Calculated properties

CuMoF6 (R-3) by PBEsol => reflectance at 589 nm 4.782 %, refractive index at 589 nm 1.460, refractive index at 193 nm 1.145
Cd₃SbBr₃ (Pm3̄m), under biaxial strain of -3.6% in the (111) plane by SCAN => reflectance at 589 nm 26.11 %, refractive index at 589 nm 2.792, extinction coefficient at 589 nm 0.858, refractive index at 193 nm 1.457, extinction coefficient at 193 nm 1.263
Ga₂HfO₅ (Cmcm) by HSE06+BSE => reflectance at 589 nm 10.62 %, refractive index at 589 nm 1.967
Cd₃SeTe₂ (I4/mmm) by r²SCAN => reflectance at 589 nm 35.42 %, refractive index at 589 nm 3.836, extinction coefficient at 589 nm 0.611, refractive index at 193 nm 1.102, extinction coefficient at 193 nm 1.585
tantalum disilicide (TaSi₂) (Pnma) by LAK => reflectance at 589 nm 37.45 %, refractive index at 589 nm 3.409, extinction coefficient at 589 nm 1.536, refractive index at 193 nm 2.380, extinction coefficient at 193 nm 3.343; vs observed: TaSi2 (P6222): refractive index = 3.607
Zr2S2SeTe (P21/m) by BEEF-vdW => reflectance at 589 nm 42.86 %, refractive index at 589 nm 2.708, extinction coefficient at 589 nm 2.282, refractive index at 193 nm 1.515, extinction coefficient at 193 nm 1.802
PdNi₂Cu₂In (P3m1) by r²SCAN-L => reflectance at 589 nm 61.09 %, refractive index at 589 nm 2.194, extinction coefficient at 589 nm 3.514, refractive index at 193 nm 1.343, extinction coefficient at 193 nm 1.705
AuGeSb (F4̄3m), uniaxial strain ∥ [110]: +1% by PBEsol => reflectance at 589 nm 66.14 %, refractive index at 589 nm 3.050, extinction coefficient at 589 nm 4.431, refractive index at 193 nm 0.795, extinction coefficient at 193 nm 2.259